Computed values

When the gas-phase reaction HfCpCl3 + SiF(OH)(OSiH3)2 → Hf(OSiF(OSiH3)2)CpCl2 + HCl (second reactant: a molecular model of a silanol beside a fluoride; surface modeled: silica) is calculated with ωB97M-V//ωB97X-D3(BJ) (remark: not checked against measurements; the saddle lies below the separated products), the activation enthalpy ΔH‡ at 298 K for the singlet pathway from isolated reactants is -10.7 kJ mol⁻¹.

When the gas-phase silylation reaction InCl₃ + SiH₄ → In(SiH₃)Cl₂ + HCl is calculated with CCSD(T)//ωB97X-D3(BJ) (remark: not checked against measurements; its basis overbinds saddles with such heavy atoms, so the barrier is probably too low), the activation enthalpy ΔH‡ at 298 K for the singlet pathway from isolated reactants is 138.8 kJ mol⁻¹.

We ran PW6B95-D3(BJ)//ωB97X-D3(BJ) on the gas-phase protolysis Co(CH2CHCH2)(CO)3 + CH3OH → Co(CH3O)(CO)3 + CH3CHCH2 (remark: the same calculation in ωB97M-V missed its lab check on activation energies) and found that its activation enthalpy ΔH‡ at 298 K for the singlet pathway from isolated reactants is 97.2 kJ mol⁻¹.

We ran PBE0-D3(BJ)//ωB97X-D3(BJ) on the gas-phase abstraction Ir(EtCp)(chd) + H → Ir(cyclo[CH2CHCHCHCHCH])(EtCp) + H2 (chd: 1,3-cyclohexadiene) (remark: the same calculation in ωB97M-V missed its lab check on activation energies) and found that its activation enthalpy at 298 K relative to the separated reactants on the doublet surface is 1.8 kJ mol⁻¹.

When the gas-phase reaction ZrF4 + H2S → ZrF3(SH) + HF is calculated with r²SCAN-D4//PBE0-D3(BJ) (remark: not checked against measurements; the saddle lies below the separated products; the barrier from the reactants' complex may be much higher), the enthalpy of activation at 298 K (one step, relative to separated reactants) is 39.5 kJ mol⁻¹.

We ran CCSD(T)//PBE0-D3(BJ) on the gas-phase reaction SiF3(NHEt) → SiHF3 + HN=CHMe (remark: not checked against measurements) and found that its one-step activation enthalpy at 298 K is 315.3 kJ mol⁻¹.

When the gas-phase reaction SiH2Br2 → SiHBr + HBr is calculated with ωB97M-V in PySCF (remark: this method missed its lab check on main-group barriers), the ΔH‡(298 K), single step is 272.8 kJ mol⁻¹.

When the gas-phase reaction AlH2Cl → AlH + HCl is calculated with rev-vdW-DF2//PBE0-D3(BJ) (remark: the same calculation in ωB97M-V missed its lab check on main-group barriers; the saddle lies below the separated products), the ΔH‡(298 K), single step is 254.9 kJ mol⁻¹.

When the gas-phase reaction Hf(CH3)2Cp2 + SiH(OSiH3)3 → HfH(CH3)Cp2 + Si(CH3)(OSiH3)3 (second reactant: a molecular model of a hydride; surface modeled: silica) is calculated with r²SCAN-D4//ωB97X-D3(BJ) (remark: not checked against measurements), the activation enthalpy ΔH‡ at 298 K for the singlet pathway from isolated reactants is 65.6 kJ mol⁻¹.

We ran CCSD(T)//PBE0-D3(BJ) on the gas-phase reaction SiH2I2 → SiHI + HI (remark: the same calculation in ωB97M-V missed its lab check on main-group barriers; the saddle lies below the separated products) and found that its ΔH‡(298 K), single step is 243.6 kJ mol⁻¹.

We ran ωB97M-V on the gas-phase reaction Ti(iBu)4 → TiH(iBu)3 + Me2C=CH2 (remark: not checked against measurements; the saddle lies below the separated products) and found that its one-step activation enthalpy at 298 K is 108.9 kJ mol⁻¹, its activation Gibbs energy ΔG‡ at 298 K and 1 bar for a single step is 118 kJ mol⁻¹, its activation Gibbs energy ΔG‡ at 500 K and 1 bar for a single step is 121 kJ mol⁻¹, its activation Gibbs energy ΔG‡ at 700 K and 1 bar for a single step is 124 kJ mol⁻¹ and its single-step entropy of activation, ΔS‡, at 298 K and 1 bar is -29 J/(mol K).

We ran PW6B95-D3(BJ)//ωB97X-D3(BJ) on the gas-phase reaction Hf(MeCp)2(CH3)2 + cyclo[OSiH2OSiH2] → Hf(OSiH2OSiH2CH3)(MeCp)2(CH3) (second reactant: a molecular model of a siloxane ring of two Si; surface modeled: silica) (remark: not checked against measurements) and found that its activation enthalpy ΔH‡ at 298 K for the singlet pathway from isolated reactants is -11.0 kJ mol⁻¹.

We ran ωB97M-V//PBE0-D3(BJ) on the gas-phase reaction SnMe3(NHiPr) → SnMe3(NH2) + propene (remark: not checked against measurements) and found that its one-step activation enthalpy at 298 K is 264.7 kJ mol⁻¹, its activation Gibbs energy ΔG‡ at 298 K and 1 bar for a single step is 266 kJ mol⁻¹, its activation Gibbs energy ΔG‡ at 500 K and 1 bar for a single step is 266 kJ mol⁻¹ and its activation Gibbs energy ΔG‡ at 700 K and 1 bar for a single step is 267 kJ mol⁻¹.

When the gas-phase reaction Sn(iPr)4 → SnH(iPr)3 + propene is calculated with PBE0-D3(BJ) (remark: not checked against measurements), the one-step activation enthalpy at 298 K is 302.6 kJ mol⁻¹ and the single-step entropy of activation, ΔS‡, at 298 K and 1 bar is -4 J/(mol K).

When the gas-phase reaction MoCpEt(CO)3 + NH3 → MoCp(NH2)(CO)3 + C2H6 is calculated with PBE0-D3(BJ) (remark: not checked against measurements; the barrier from the reactants' complex may be much higher), the enthalpy of activation at 298 K (one step, relative to separated reactants) is 218.0 kJ mol⁻¹ and the entropic term ΔS‡ of the one-step barrier at 298 K and 1 bar, measured from separated reactants is -134 J/(mol K).

We ran r²SCAN+rVV10//PBE0-D3(BJ) on the gas-phase reaction Nb((CH3)3CN)(N(CH3)2)3 → NbH((CH3)3CN)(N(CH3)2)2 + CH3NCH2 (remark: the same calculation in ωB97M-V missed its lab check on main-group barriers; the saddle lies below the separated products) and found that its ΔH‡(298 K), single step is 171.8 kJ mol⁻¹.

When the gas-phase reaction H2O + Si(OH)3(Si(OH)3) → SiH(OH)3 + Si(OH)4 (second reactant: a molecular model of an oxygen vacancy, which is an Si-Si bond; surface modeled: silica) is calculated with PBE0-D3(BJ)//ωB97X-D3(BJ) (remark: not checked against measurements), the activation enthalpy ΔH‡ at 298 K for the singlet pathway from isolated reactants is 116.4 kJ mol⁻¹.

We ran ωB97M-V//PBE0-D3(BJ) on the gas-phase reaction Fe(acac)3 + NH3 → Fe(NH2)(acac)2 + Hacac (acac: acetylacetonato) (remark: not checked against measurements; the saddle lies below the separated products; a ground state's spin is unsure; a lower saddle may have been missed; the barrier from the reactants' complex may be much higher) and found that its enthalpy of activation at 298 K (one step, relative to separated reactants) is 81.2 kJ mol⁻¹, its G_TS − ΣG(separated reactants) at 298 K and 1 bar, one step is 126 kJ mol⁻¹, its G_TS − ΣG(separated reactants) at 500 K and 1 bar, one step is 158 kJ mol⁻¹ and its G_TS − ΣG(separated reactants) at 700 K and 1 bar, one step is 189 kJ mol⁻¹.

When the gas-phase reaction RuO4 + Si(NH2)4 → RuO3(NHSi(NH2)3)(OH) (second reactant: a molecular model of an amino group; surface modeled: silicon nitride) is calculated with PW6B95-D3(BJ)//ωB97X-D3(BJ) (remark: not checked against measurements; spin-contaminated; part of the path wasn't followed, so the barrier may be higher), the activation enthalpy ΔH‡ at 298 K for the singlet pathway from isolated reactants is 123.2 kJ mol⁻¹.

We ran r²SCAN+rVV10//PBE0-D3(BJ) on the gas-phase reaction CH3N(CH3)CH2CHNCH3 → HN(CH3)2 + CH2CHNCH2 (remark: the same calculation in ωB97M-V missed its lab check on main-group barriers) and found that its ΔH‡(298 K), single step is 275.8 kJ mol⁻¹.

When the gas-phase abstraction InF3 + CH3 → InF2 + CH3F is calculated with ωB97M-V//ωB97X-D3(BJ) (remark: this method missed its lab check on activation energies), the activation enthalpy at 298 K relative to the separated reactants on the doublet surface is 67.0 kJ mol⁻¹.

We ran r²SCAN+rVV10//PBE0-D3(BJ) on the gas-phase reaction Al(CH3CH(CH2)CH3)2Cp → AlH(CH3CH(CH2)CH3)Cp + CH3C(CH2)CH3 (remark: the same calculation in ωB97M-V missed its lab check on main-group barriers) and found that its ΔH‡(298 K), single step is 115.8 kJ mol⁻¹.

We ran r²SCAN-D4//PBE0-D3(BJ) on the gas-phase reaction SiMe3Cl + H2O → SiMe2Cl(OH) + CH4 (remark: not checked against measurements; the barrier from the reactants' complex may be much higher) and found that its enthalpy of activation at 298 K (one step, relative to separated reactants) is 166.4 kJ mol⁻¹.

When the insertion reaction SiCl₄ + SiCl₂ → Si₂Cl₆ in the gas phase is calculated with PW6B95-D3(BJ)//ωB97X-D3(BJ) (remark: the same calculation in ωB97M-V missed its lab check on activation energies), the activation enthalpy ΔH‡ at 298 K for the singlet pathway from isolated reactants is 42.8 kJ mol⁻¹.